{"formula": "ZnIn2SnO6", "sg": "R3", "xc": "r²SCAN", "aa component of the lattice thermal conductivity tensor at 300 K (BTE with r2SCAN force constants) [W/m-K]": 7.10, "lattice thermal conductivity along the b axis at 300 K (BTE, r2SCAN) [W/m-K]": 7.10, "phonon thermal conductivity along the c axis at 300 K from r2SCAN Boltzmann transport calculations [W/m-K]": 6.77, "thermal-conductivity-weighted median phonon mean free path at 300 K from r2SCAN BTE calculations [nm]": 58.3, "isotropic average of the lattice thermal conductivity tensor at 300 K without isotopic disorder (phonon Boltzmann equation, r2SCAN meta-GGA) [W/m-K]": 7.04, "4ph scattering rate Γ_4ph normalised by the total rate for heat-carrying modes at 300 K (BTE with r2SCAN force constants) [%]": 8.2}